{"formula": "melt-quenched amorphous SiO2-BaO-TiO2 (molar ratio 50:33:17)", "xc": "r2SCAN+rVV10", "remark": "a learned potential made the glass", "harmonic specific heat at 500 K [J/g·K]": 0.594, "harmonic specific heat at 600 K [J/g·K]": 0.623}
{"formula": "melt-quenched amorphous Al2O3-HfO2 (molar ratio 78.6:21.4)", "xc": "r2SCAN+rVV10", "remark": "a learned potential made the glass", "harmonic specific heat at 500 K [J/g·K]": 0.763, "harmonic specific heat at 600 K [J/g·K]": 0.802}
{"formula": "amorphous Si87Sr13 oxynitride with 67% N", "xc": "r2SCAN+rVV10", "remark": "a learned potential made the glass", "harmonic specific heat at 100 K [J/g·K]": 0.196, "harmonic specific heat at 150 K [J/g·K]": 0.326, "harmonic specific heat at 200 K [J/g·K]": 0.442, "harmonic specific heat at 250 K [J/g·K]": 0.543, "harmonic specific heat at 300 K [J/g·K]": 0.627, "harmonic specific heat at 400 K [J/g·K]": 0.753}
{"formula": "melt-quenched amorphous SiO2-Al2O3-B2O3-ZnO (molar ratio 62.4:14:13.4:10.2)", "xc": "r2SCAN+rVV10", "remark": "a learned potential made the glass", "harmonic specific heat at 500 K [J/g·K]": 0.968, "harmonic specific heat at 600 K [J/g·K]": 1.03}